CuPtW (#129) / HISS / lowest Γ-point phonon frequency excluding acoustic modes (imaginary reported as negative): 54.01 1/cm
delafossite CuO2Y (#166) / r2SCAN+D3(BJ)-ATM / lowest Γ-point phonon frequency excluding acoustic modes (imaginary reported as negative): 126.7 1/cm / one-third of the trace of the high-frequency dielectric tensor: 4.647 / static refractive index n(0) averaged over directions: 2.156 / Δn (ne − no): -0.159